With r²SCAN+rVV10 with HSE06 band edges, we obtain for InAs(110) covered by LaCrO3(001) a valence offset (film less substrate) of -1.82 eV and a conduction offset (film less substrate) of 2.29 eV.
With r²SCAN+rVV10 with HSE06 band edges, we obtain for RbI(100) covered by rhombohedral Al2O3(11-23) a valence offset (film less substrate) of -1.08 eV and a conduction offset (film less substrate) of 2.51 eV.
Calculations on P63/mmc InSe(0001) on Fm-3m CaS(100) with r²SCAN+rVV10 with HSE06 band edges yield a valence offset (film less substrate) of -0.147 eV and a conduction offset (film less substrate) of -2.42 eV.
With r²SCAN+rVV10 with HSE06 band edges, we obtain for AcOCl(001) covered by ZnTe(100) a valence offset (film less substrate) of 2.94 eV and a conduction offset (film less substrate) of -0.719 eV.
With r²SCAN+rVV10 with HSE06 band edges, we obtain for Al4C3(0001) covered by Bi2OS2(001) a valence offset (film less substrate) of -0.803 eV and a conduction offset (film less substrate) of -2.01 eV.
Calculations on InGaAs2(100) [zincblende (110)] covered by SrMg2Bi2(0001) with r²SCAN+rVV10 with HSE06 band edges yield a valence offset (film less substrate) of 0.679 eV and a conduction offset (film less substrate) of 0.684 eV.
Calculations on F-43m AlP(110) on P63mc AlN(11-20) with r²SCAN+rVV10 with HSE06 band edges yield a valence offset (film less substrate) of 1.48 eV and a conduction offset (film less substrate) of -1.90 eV.
With r²SCAN+rVV10 with HSE06 band edges, we obtain for TaON(11-1) covered by BaSe(100) a valence offset (film less substrate) of 1.38 eV and a conduction offset (film less substrate) of 0.970 eV.
With r²SCAN+rVV10 with HSE06 band edges, we obtain for C2/c Y2SiO5(20-1) on P-3m1 Tm2O2S(0001) (remark: 4f levels left out) a valence offset (film less substrate) of -1.94 eV and a conduction offset (film less substrate) of 0.484 eV.
With r²SCAN+rVV10 with HSE06 band edges, we obtain for Ba2SnO4(001) covered by MgSb2O6(100) a valence offset (film less substrate) of -2.65 eV and a conduction offset (film less substrate) of -3.80 eV.
With r²SCAN+rVV10 with HSE06 band edges, we obtain for CdTe(100) covered by Si2N2O(010) a valence offset (film less substrate) of -1.60 eV and a conduction offset (film less substrate) of 3.76 eV.
With r²SCAN+rVV10 with HSE06 band edges, we obtain for ZrGeTe4(010) covered by AlGaAs2(100) [zincblende (110)] a valence offset (film less substrate) of -0.287 eV and a conduction offset (film less substrate) of 0.825 eV.
Calculations on CsF(100) covered by SiS2(010) with r²SCAN+rVV10 with HSE06 band edges yield a valence offset (film less substrate) of 0.0125 eV and a conduction offset (film less substrate) of -3.46 eV.
With r²SCAN+rVV10 with HSE06 band edges, we obtain for Ge2ON2(010) covered by ScNbO4(010) a valence offset (film less substrate) of -1.24 eV and a conduction offset (film less substrate) of -0.563 eV.
Calculations on SrP(10-10) covered by Bi2OS2(001) with r²SCAN+rVV10 with HSE06 band edges yield a valence offset (film less substrate) of -0.909 eV and a conduction offset (film less substrate) of -1.11 eV.
With r²SCAN+rVV10 with HSE06 band edges, we obtain for trigonal SiO2(10-10) covered by OsAs2(010) a valence offset (film less substrate) of 3.30 eV and a conduction offset (film less substrate) of -3.31 eV.
With r²SCAN+rVV10 with HSE06 band edges, we obtain for Pmc21 AlInN2(010) [wurtzite (10-10)] on Fd-3m Si(100), fit 2 a valence offset (film less substrate) of -1.51 eV and a conduction offset (film less substrate) of -0.112 eV.
Calculations on AuI(001) covered by MgO(100) with r²SCAN+rVV10 with HSE06 band edges yield a valence offset (film less substrate) of -1.45 eV and a conduction offset (film less substrate) of 3.15 eV.
Calculations on P4/nmm CaHI(001) on P63/mmc MoSe2(0001) with r²SCAN+rVV10 with HSE06 band edges yield a valence offset (film less substrate) of -1.27 eV and a conduction offset (film less substrate) of 1.24 eV.
With r²SCAN+rVV10 with HSE06 band edges, we obtain for BaO2(110) covered by MgF2(101) a valence offset (film less substrate) of -4.52 eV and a conduction offset (film less substrate) of 1.26 eV.
Calculations on KYS2(10-14) covered by KPrS2(10-14) with r²SCAN+rVV10 with HSE06 band edges (remark: 4f levels left out) yield a valence offset (film less substrate) of -0.0426 eV and a conduction offset (film less substrate) of -0.218 eV.
Calculations on Cu2CdSnTe4(101) covered by CaSnF6(01-12) with r²SCAN+rVV10 with HSE06 band edges yield a valence offset (film less substrate) of -6.14 eV and a conduction offset (film less substrate) of 1.32 eV.
Calculations on BaSe(100) covered by GaF3(10-14) with r²SCAN+rVV10 with HSE06 band edges yield a valence offset (film less substrate) of -5.22 eV and a conduction offset (film less substrate) of -0.127 eV.
With r²SCAN+rVV10 with HSE06 band edges, we obtain for MgV2O6(001) covered by GaP(110) a valence offset (film less substrate) of 2.38 eV and a conduction offset (film less substrate) of 0.611 eV.